crystal	symmetry	method	result
C8H12CuN2O8S2	P21/c	r2SCAN+rVV10	hole mass along the b-axis 6.2 mₑ; effective mass of holes at 5° to the c-axis 6.4 mₑ; hole effective mass at 5° from the normal to the bc plane 13 mₑ
Ni3Mn2W(PO4)6	P1	r2SCAN+U	hole effective mass at 21° from the normal to the bc plane 3.1 mₑ; effective mass of holes at 19° to the c-axis 4.1 mₑ; hole effective mass mh* at 20° from the b* axis 8.2 mₑ
Y3AlVS7	P6_3	DFT (r2SCAN)	m* of holes parallel to the (001) plane 12 mₑ; hole effective mass along the c axis 0.89 mₑ
Sr2YVO6	C2/m	DFT (r2SCAN)	hole mass along the b-axis 2.1 mₑ; effective mass of holes at 2° to the c-axis 2.2 mₑ; hole effective mass at 2° from the normal to the bc plane 6.6 mₑ